Calculated properties

We ran BEEF-vdW on Ag₂AlAuSc₄ [#166] and found that its density of states within about 0.2 eV of the Fermi level is 0.920 states/eV per atom.

We ran mBEEF on alpha-Ti [#194] and found that its density of states within about 0.2 eV of the Fermi level is 0.939 states/eV per atom and its mean Fermi velocity is 3.136 10⁵ m/s.

When AsTe [Fm-3m] (+1% uniaxial strain along [001], other dimensions held) is calculated with r²SCAN+D3(BJ), the density of states within about 0.2 eV of the Fermi level is 0.474 states/eV per atom, the mean Fermi velocity is 15.95 10⁵ m/s, the energy relative to the unstrained cell is 1.038 meV/atom and the uniaxial stress, positive in tension is 1.453 GPa.

We ran GFN1-xTB (tight binding) on a nanosheet of Mo₂ReS₈W (+1% uniaxial strain along the shortest lattice vector) and found that its density of states within about 0.2 eV of the Fermi level is 0.315 states/eV per atom, its energy relative to the unstrained cell is 0.625 meV/atom and its uniaxial stress, positive in tension is 0.781 N/m.